compound & space group & system & functional & remark & result & expt. \\
\hline
Rh-Sn compound RhSn2 & Fm-3m & +1% biaxial strain parallel to (001) & N12 & - & calculated Eg 0.00 eV & unstrained RhSn2 (C16, I4/mcm): band gap = 0 eV (a metal, no gap) \\
titanium platinum silicide (TiPtSi) & F-43m & - & DFT-r2SCAN & - & compression modulus 180 GPa & - \\
titanium chromium carbide (TiCrC) & P4/nmm & - & DFT-PBEsol & - & volume per atom 10.6 Å3/atom & - \\
Ga2Al2B3P7 & I-4m2 & - & DFT-r2SCAN & - & direction-averaged hole mass mh (harmonic mean) 0.294 m_e & - \\
InGa2BAs4 & Pm & - & HISS & - & calculated Eg 0.76 eV & - \\
Ni2Al & Fd-3m & on the lattice of Ni2In & TPSS & - & net spin moment 0.00 Bohr magnetons per atom & - \\
NaMnSb & P4/nmm & - & MACE-MPA-0 (machine-learned potential) & not the ground state; without LO-TO splitting & maximum zone-center phonon frequency (no LO-TO splitting) 178 cm^-1 & - \\
WTi2SiC4 & P3m1 & - & PET-OMat-S (machine-learned potential) & without LO-TO splitting & maximum zone-center phonon frequency (no LO-TO splitting) 772 cm^-1 & - \\